DFT results

crystal & space group & method & result \\
\hline
ZrNbN2 & P3m1 & r2SCAN & density of states at the Fermi level 0.747 states/eV per atom; mean Fermi velocity 2.818 10⁵ m/s \\
AlB2N3 & Fmm2 & rev-vdW-DF2 & energy of formation -1.0 eV/atom \\